First-principles data

ScRu2C2 (P-3m1, trigonal) | r2SCAN | formation energy from the elements: -0.3 eV per atom
Dy3Re2B10 (P2/m, monoclinic) | PBE | B0: 213 GPa